When Fe5Rh (space group C2/m) is calculated with MACE-MPA-0 (machine-learned potential), the shear modulus (Hill average) is 83.39 GPa, the Young's modulus (Hill average) is 218.0 GPa, the Poisson's ratio (Hill average) is 0.307, the longitudinal speed of sound in a polycrystal is 5.948 km/s, the transverse speed of sound in a polycrystal is 3.140 km/s and the elastic Debye temperature is 450.3 K.
When CuIn3P2Se2 (space group P-4m2) is calculated with DFT (r2SCAN), the shear modulus (Hill average) is 28.21 GPa, the Young's modulus (Hill average) is 73.92 GPa, the elastic constant C11 is 112.5 GPa, the elastic constant C12 is 32.44 GPa and the elastic constant C13 is 52.57 GPa.
We ran PET-OMat-S (machine-learned potential) on Ni2AgGa2 (space group P-3m1) and found that its shear modulus (Hill average) is 30.15 GPa, its Young's modulus (Hill average) is 83.29 GPa, its elastic constant C11 is 158.3 GPa, its elastic constant C12 is 106.0 GPa, its elastic constant C13 is 71.97 GPa and its elastic constant C33 is 242.1 GPa.
When ScInS2 (space group R-3m) is calculated with DFT (PBEsol), the shear modulus (Hill average) is 31.70 GPa, the Young's modulus (Hill average) is 79.67 GPa, the elastic constant C11 is 100.2 GPa, the elastic constant C12 is 26.43 GPa and the elastic constant C13 is 31.87 GPa.